DFT results

LDA gives a sheet of H2CoO2 (space group P-3m1) (1 layer) a density of states within about 0.2 eV of the Fermi energy of 0.848 states/eV per atom, a spin polarization around the Fermi energy of -99.84 % and a maximum local spin moment of 2.548 μ_B.